Calculated properties

1. amorphous HfO2 film surface with an areal OH density of 6.7/nm², reaction O-H* + Hf(MeCp)2Me(OMe) → O-Hf(MeCp)2Me* + MeOH (Hf(MeCp)2Me(OMe) = methoxo(methyl)bis(methylcyclopentadienyl)hafnium) at a full inhibitor layer of bis(dimethylamino)dimethylsilane (bound by SiMe2(NMe2)2 + H* → SiC4H12N* + C2H7N; 1.7 per nm²), 1.19 nm² slab cell, gas phase at 10 Pa: transition-state theory on optB88-vdW//r²SCAN+rVV10 (remark: not checked against measurements; a product has no bond to the surface, and might desorb; a surface atom is drawn up, over an unknown barrier; one patch of a glass that a learned potential made; with estimated vibrations) E_a,des of the gaseous product at 250 °C (Arrhenius) 0.90 eV, decadic logarithm of the rate constant for release of the gaseous product from the surface in s⁻¹ at 250 °C 7.0
2. amorphous Ta2O5 film surface with an areal OH density of 4.7/nm², reaction O-H* + Mo(NMe2)4 → O-Mo(NMe2)3* + HNMe2 (with further changes of bonds; Mo(NMe2)4 = tetrakis(dimethylamido)molybdenum), 1.27 nm² slab cell, gas phase at 10 Pa: transition-state theory on HSE06-D3(BJ)//r²SCAN+rVV10 (remark: not checked against measurements; its electronic state is in doubt; one patch of a glass that a learned potential made; other bonds change too; the path was followed in a higher electronic state; the slab has a lower form; with estimated vibrations) E_a,des of the gaseous product at 250 °C (Arrhenius) 0.56 eV, decadic logarithm of the rate constant for release of the gaseous product from the surface in s⁻¹ at 250 °C 8.5
3. Si(100)-(2×1) with one Si–OH and one Si–H per dimer and all Si–OH sites along the same edge of the row, reaction OH* + aniline → NHPh* + H2O, 1.18 nm² slab cell, gas phase at 10 Pa: transition-state theory on HSE06-D3(BJ)//r²SCAN+rVV10 (remark: not checked against measurements; with estimated vibrations) E_a,des of the gaseous product at 250 °C (Arrhenius) 0.56 eV, decadic logarithm of the rate constant for release of the gaseous product from the surface in s⁻¹ at 250 °C 11.3
4. amorphous TiO2 film surface with an areal OH density of 4.1/nm², reaction BuPO3H2* → BuPO3H2 at a full inhibitor layer of butylphosphonic acid (bound by BuPO3H2 + OH* → PC4H10O3* + H2O; 3.4 per nm²), 1.46 nm² of surface per supercell: transition-state theory on HSE06-D3(BJ)//r²SCAN+rVV10 (remark: r2SCAN+rVV10 missed its lab check on layers' densities and losses; one patch of a glass that a learned potential made; with estimated vibrations) E_a,des of the gaseous product at 250 °C (Arrhenius) 1.57 eV, decadic logarithm of the rate constant for release of the gaseous product from the surface in s⁻¹ at 250 °C 4.5
5. amorphous Al2O3 with 7.2 OH per nm², reaction O-H* + SiMe3(OMe) → O-SiMe3* + MeOH (SiMe3(OMe) = methoxytrimethylsilane), 1.11 nm² cell, gas at 10 Pa: transition-state theory on HSE06-D3(BJ)//r²SCAN+rVV10 (remark: not checked against measurements; one patch of a glass that a learned potential made; the slab has a lower form) E_a,des of the gaseous product at 250 °C (Arrhenius) 0.52 eV, decadic logarithm of the rate constant for release of the gaseous product from the surface in s⁻¹ at 250 °C 13.0
6. methylated amorphous SiO2 (a model of SiOCH), with 2.8 Si-CH3 and 1.4 OH per nm², reaction O-H* + RuCpEt(CO)2 → O-RuEt(CO)2* + CpH (RuCpEt(CO)2 = dicarbonyl(cyclopentadienyl)(ethyl)ruthenium), 1.45 nm² cell, gas at 10 Pa: transition-state theory on HSE06-D3(BJ)//r²SCAN+rVV10 (remark: not checked against measurements; one patch of a glass that a learned potential made; the slab may have a lower form) E_a,des of the gaseous product at 250 °C (Arrhenius) 0.89 eV, decadic logarithm of the rate constant for release of the gaseous product from the surface in s⁻¹ at 250 °C 8.9
7. β-Si3N4(0001) with 6.0 OH and 6.0 NH per nm², reaction Ru(tmm)(CO)3 → Ru(tmm)(CO)2* + CO (Ru(tmm)(CO)3 = tricarbonyl(trimethylenemethane)ruthenium), 1.50 nm² cell, gas at 10 Pa: transition-state theory on optB88-vdW//r²SCAN+rVV10 (remark: not checked against measurements; the slab has a lower form; with estimated vibrations) E_a,des of the gaseous product at 250 °C (Arrhenius) 0.22 eV, decadic logarithm of the rate constant for release of the gaseous product from the surface in s⁻¹ at 250 °C 11.4
8. Cu2O(100) with 5.6 bridging OH per nm² (a model of copper's native oxide), reaction O-H* + MoF6 → O-MoF5* + HF, 1.43 nm² cell, gas at 10 Pa: transition-state theory on optB88-vdW//r²SCAN+rVV10 (remark: not checked against measurements; a structure isn't fully relaxed) E_a,des of the gaseous product at 250 °C (Arrhenius) 0.50 eV, decadic logarithm of the rate constant for release of the gaseous product from the surface in s⁻¹ at 250 °C 10.1